First-principles data

formula & space group & system & functional & remark & result \\
\hline
α-quartz SiO₂ & - & Ga_Si–Al_Si pair, charge -1, spin 1/2, about C1 symmetry, nucleus: Ga with 4 O at 1.78 to 1.90 Å, part of the defect, 1.9 Å from the atom with the most spin & HSE06 hybrid DFT & the isotropic part lacks core polarization & ⁶⁹Ga isotropic hyperfine coupling -77.6 MHz; ⁶⁹Ga anisotropic hyperfine parameter b (A∥ = a + 2b) 1.72 MHz \\
a-HfO₂ (6.7 F/nm²) & - & C atom (bonded to 3 H and C; C-C 1.52 Å) of intact adsorbed Ru(EtCp)2, adsorbed at an areal density of 0.84/nm² & PBEsol ΔSCF on r2SCAN+rVV10 geometries & not checked against measurements; one small patch, and a learned potential made the glass; the surface is metastable, as it has a lower form & core-level C 1s binding-energy shift (relative to C bonded to 3 H and C in gaseous Ru(EtCp)2) -0.33 eV \\
alpha-Al₂O₃ & R3̄c & Zr_Al–Ge_Al pair, defect charge of -2 & r2SCAN meta-GGA & - & O Bader charge (mean of 3 atoms, 6.1 Å from defect centre) -1.67 e \\